| Compound | Space group | Theory | Result |
|---|---|---|---|
| Li₆AgPdGa₄Al₆ | P-62m | PBEsol | elastic constant C33 107.6 GPa; elastic constant C44 19.54 GPa; highest zone-centre vibration of the computed cell 376.6 cm⁻¹; energy of mixing from Li3PdGa2Al3 and Li3AgGa2Al3 in the P-62m structure 0.273 meV/atom; Poisson's ratio (Hill average) 0.273; longitudinal speed of sound in a polycrystal 5.238 km/s |
| YZn₂Al₂ | I4/mmm | HSE06 | elastic constant C33 138.8 GPa; elastic constant C44 63.27 GPa; Poisson's ratio (Hill average) 0.226 |
| V7Co | I4/mmm | PBEsol | elastic constant C33 340.3 GPa; elastic constant C44 54.29 GPa; Poisson's ratio (Hill average) 0.350; longitudinal speed of sound in a polycrystal 6.629 km/s; transverse speed of sound in a polycrystal 3.183 km/s; elastic Debye temperature 459.9 K |
| Ca₃WN₃ | P6₃/m | PBEsol | elastic constant C33 137.0 GPa; elastic constant C44 45.47 GPa; Poisson's ratio (Hill average) 0.290; longitudinal speed of sound in a polycrystal 4.932 km/s; transverse speed of sound in a polycrystal 2.681 km/s; elastic Debye temperature 345.5 K |
| Ta₆Ru₇ | R-3m | PBEsol | elastic constant C33 451.6 GPa; elastic constant C44 79.97 GPa; Poisson's ratio (Hill average) 0.345; longitudinal speed of sound in a polycrystal 5.239 km/s; transverse speed of sound in a polycrystal 2.547 km/s; elastic Debye temperature 341.5 K |
| MgPb₂SSe₂ | P3m1 | PBEsol | elastic constant C33 91.93 GPa; elastic constant C44 41.85 GPa; Poisson's ratio (Hill average) 0.287; longitudinal speed of sound in a polycrystal 3.742 km/s; transverse speed of sound in a polycrystal 2.046 km/s; elastic Debye temperature 233.0 K |
| Zr2MoSi2 | P4/mbm | PBEsol | elastic constant C33 262.0 GPa; elastic constant C44 139.9 GPa; highest zone-centre vibration of the computed cell 449.4 cm⁻¹; Poisson's ratio (Hill average) 0.231; longitudinal speed of sound in a polycrystal 7.038 km/s; transverse speed of sound in a polycrystal 4.161 km/s |
| Y₆PdBi₂ | P-62m | PBEsol | elastic constant C33 92.71 GPa; elastic constant C44 41.24 GPa; Poisson's ratio (Hill average) 0.278; longitudinal speed of sound in a polycrystal 3.845 km/s; transverse speed of sound in a polycrystal 2.132 km/s; elastic Debye temperature 234.6 K |
| In2GaTe3 | I4/mmm | PBEsol | elastic constant C33 105.3 GPa; elastic constant C44 15.14 GPa; Poisson's ratio (Hill average) 0.325; longitudinal speed of sound in a polycrystal 3.383 km/s; transverse speed of sound in a polycrystal 1.724 km/s; elastic Debye temperature 190.5 K |
| RuRh2NiAl4 | P4mm | PBEsol | elastic constant C33 356.4 GPa; elastic constant C44 118.0 GPa; Poisson's ratio (Hill average) 0.267; longitudinal speed of sound in a polycrystal 6.775 km/s; transverse speed of sound in a polycrystal 3.821 km/s; elastic Debye temperature 540.9 K |
| Ca2Cu3AlGe4 | P-4m2 | HSEsol | elastic constant C33 182.0 GPa; elastic constant C44 50.92 GPa; Poisson's ratio (Hill average) 0.253 |
| KNaHg₂Br₆ | R-3 | PBEsol | elastic constant C33 15.40 GPa; elastic constant C44 3.63 GPa; Poisson's ratio (Hill average) 0.315; longitudinal speed of sound in a polycrystal 1.982 km/s; transverse speed of sound in a polycrystal 1.029 km/s; elastic Debye temperature 105.1 K |
| VSiSb | P4/nmm | PBEsol | elastic constant C33 261.9 GPa; elastic constant C44 124.6 GPa; Poisson's ratio (Hill average) 0.180; longitudinal speed of sound in a polycrystal 6.527 km/s; transverse speed of sound in a polycrystal 4.078 km/s; elastic Debye temperature 530.5 K |
| NbW3Mo2 | P4/mmm | PBEsol | elastic constant C33 501.0 GPa; elastic constant C44 113.6 GPa; Poisson's ratio (Hill average) 0.299; longitudinal speed of sound in a polycrystal 5.601 km/s; transverse speed of sound in a polycrystal 2.999 km/s; elastic Debye temperature 397.3 K |
| hafnium germanate | I4₁/amd | PBEsol | elastic constant C33 464.0 GPa; elastic constant C44 92.22 GPa; Poisson's ratio (Hill average) 0.315; longitudinal speed of sound in a polycrystal 6.686 km/s; transverse speed of sound in a polycrystal 3.475 km/s; elastic Debye temperature 513.0 K |
| BaCaZn | P4/mmm | PBEsol | elastic constant C33 29.48 GPa; elastic constant C44 13.24 GPa; Poisson's ratio (Hill average) 0.228 |
| InSnSe₃ | P-31m | rVV10 | elastic constant C33 34.21 GPa; elastic constant C44 3.06 GPa; Poisson's ratio (Hill average) 0.346 |
| Y2Pt4AgAl3 | P-4m2 | PBEsol | elastic constant C33 179.9 GPa; elastic constant C44 37.92 GPa; Poisson's ratio (Hill average) 0.380 |
| Sc3RuGa2Zn3 | P-62m | PBEsol | elastic constant C33 132.9 GPa; elastic constant C44 53.04 GPa; highest zone-centre vibration of the computed cell 237.3 cm⁻¹; Poisson's ratio (Hill average) 0.342; longitudinal speed of sound in a polycrystal 4.818 km/s; transverse speed of sound in a polycrystal 2.359 km/s |
| Ti5Ni7 | P-3m1 | PBEsol | elastic constant C33 314.1 GPa; elastic constant C44 55.45 GPa; Poisson's ratio (Hill average) 0.316; longitudinal speed of sound in a polycrystal 6.415 km/s; transverse speed of sound in a polycrystal 3.325 km/s; elastic Debye temperature 476.6 K |
| Ti₂Al₃ | I4/mmm | PBEsol | elastic constant C33 185.9 GPa; elastic constant C44 9.08 GPa; Poisson's ratio (Hill average) 0.382 |
| InAu₇Ge₂ | I4/mmm | PBEsol | elastic constant C33 135.3 GPa; elastic constant C44 21.73 GPa; Poisson's ratio (Hill average) 0.453; longitudinal speed of sound in a polycrystal 3.021 km/s; transverse speed of sound in a polycrystal 0.883 km/s; elastic Debye temperature 113.2 K |
| SrAg₂GaSi | I4mm | r2SCAN | elastic constant C33 114.3 GPa; elastic constant C44 36.12 GPa; Poisson's ratio (Hill average) 0.294; longitudinal speed of sound in a polycrystal 4.250 km/s; transverse speed of sound in a polycrystal 2.297 km/s; elastic Debye temperature 276.8 K |
| Zr₂VAuN | P4/mmm | HSE06 | elastic constant C33 413.2 GPa; elastic constant C44 68.94 GPa; Poisson's ratio (Hill average) 0.288 |
| Ru3Ir2NiAl2 | P4/mmm | PBEsol | elastic constant C33 328.9 GPa; elastic constant C44 192.4 GPa; Poisson's ratio (Hill average) 0.255; longitudinal speed of sound in a polycrystal 6.088 km/s; transverse speed of sound in a polycrystal 3.493 km/s; elastic Debye temperature 490.1 K |
| ordered SrMg₀.₅Zn₀.₅ | P4/mmm | PBEsol | elastic constant C33 29.78 GPa; elastic constant C44 22.41 GPa; Poisson's ratio (Hill average) 0.246 |
| Ca₂ZrPt₃Ge₄ | P-4m2 | PBEsol | elastic constant C33 170.5 GPa; elastic constant C44 37.46 GPa; Poisson's ratio (Hill average) 0.367 |
| Sr₃PdAl₃Ge₂ | P-62m | r2SCAN | elastic constant C33 124.3 GPa; elastic constant C44 55.98 GPa; Poisson's ratio (Hill average) 0.243; longitudinal speed of sound in a polycrystal 4.704 km/s; transverse speed of sound in a polycrystal 2.741 km/s; elastic Debye temperature 318.0 K |
| NaLiMnI₄ | I-4 | r2SCAN | elastic constant C33 8.87 GPa; elastic constant C44 4.16 GPa; largest spin moment on one atom 4.557 μB; Poisson's ratio (Hill average) 0.356; longitudinal speed of sound in a polycrystal 1.761 km/s; transverse speed of sound in a polycrystal 0.833 km/s |
| CaAg4P2 | P42/mnm | PBEsol | elastic constant C33 141.5 GPa; elastic constant C44 39.11 GPa; Poisson's ratio (Hill average) 0.331; longitudinal speed of sound in a polycrystal 4.532 km/s; transverse speed of sound in a polycrystal 2.280 km/s; elastic Debye temperature 290.8 K |
| BaRhPt₂Ga₄ | R-3m | PBEsol | elastic constant C33 109.8 GPa; elastic constant C44 36.79 GPa; Poisson's ratio (Hill average) 0.329; longitudinal speed of sound in a polycrystal 3.692 km/s; transverse speed of sound in a polycrystal 1.862 km/s; elastic Debye temperature 234.1 K |
| Au₂In | I4/mcm | PBEsol | elastic constant C33 117.4 GPa; elastic constant C44 26.37 GPa; Poisson's ratio (Hill average) 0.362; longitudinal speed of sound in a polycrystal 3.284 km/s; transverse speed of sound in a polycrystal 1.526 km/s; elastic Debye temperature 187.4 K |